Simulation summary

Task: estimate the PBEsol result for MoS2: monolayer MoS2 with 1 Cl, 1 N and 1 H added, and 1 S removed, structure f4a218.
Answer: energy relative to the initial configuration -5.43 eV